Calculated properties

[r²SCAN] KCuS2 (P4/mbm): magnetic moment = 0.00 μB/atom
[r²SCAN] hexagonal LiIr2SnSi2 (P6_3/mmc, #194): magnetic moment = 0.00 μB/atom
[r²SCAN] orthorhombic LiCa2NiN2 (Pmmm, #47) (remark: the magnetic order is undecided): magnetic moment = 0.05 μB/atom
[HSEsol] rhombohedral MgSi4C4 (R-3m, #166): magnetic moment = 0.00 μB/atom
[r²SCAN] PaUTi (C2/m): magnetic moment = 0.00 μB/atom
[HSE] orthorhombic CuAlS2 (Pmc2_1, #26): magnetic moment = 0.00 μB/atom
[r2SCAN+rVV10] rhombohedral CoSn6IrF6 (R-3, #148): magnetic moment = 0.00 μB/atom
[B3LYP] orthorhombic Ga2Ti8GeO21 (Imm2, #44): magnetic moment = 0.00 μB/atom